Al vacancy near the interface of Si<sub>3</sub>N<sub>4</sub> on polar Al<sub>0.25</sub>Ga<sub>0.75</sub>N surfaces, at 5.8 Å into Al<sub>0.25</sub>Ga<sub>0.75</sub>N off interface 1, the Al<sub>0.25</sub>Ga<sub>0.75</sub>N (0001) metal-polar face bordering Si<sub>3</sub>N<sub>4</sub>, with bonds to 4 N | HISS (remark: one site in one model; the same calculation in HSE06 missed its lab check) | thermodynamic charge transition level ε(0/-1) referenced to the Al<sub>0.25</sub>Ga<sub>0.75</sub>N valence band maximum 1.78 eV | thermodynamic charge transition level ε(-1/-2) referenced to the Al<sub>0.25</sub>Ga<sub>0.75</sub>N valence band maximum 2.35 eV | thermodynamic charge transition level ε(-2/-3) referenced to the Al<sub>0.25</sub>Ga<sub>0.75</sub>N valence band maximum 2.84 eV